tetragonal YCuMg14O16 (space group P4/mmm, #123)
functional: r2SCAN
mean Bader basin volume (Y): 11.0 Å³
mean Bader basin volume (Cu): 10.7 Å³
mean Bader basin volume (Mg): 4.6 Å³
mean Bader basin volume (O): 14.3 Å³

Pd (space group R-3m)
functional: r2SCAN
mean Bader basin volume (Pd): 15.0 Å³

ZrCuZn2 (space group F-43m)
functional: r2SCAN
mean Bader basin volume (Zr): 14.3 Å³
mean Bader basin volume (Cu): 15.8 Å³
mean Bader basin volume (Zn): 15.3 Å³

orthorhombic NbPdGe (space group Pnma, #62)
functional: r2SCAN
mean Bader basin volume (Nb): 15.1 Å³
mean Bader basin volume (Pd): 17.0 Å³
mean Bader basin volume (Ge): 15.5 Å³